When Al4Ti2Hf (I4/mmm) is calculated with HSE06, the electronic DOS in a window of about ±0.2 eV centered on the Fermi energy is 0.504 states/eV per atom.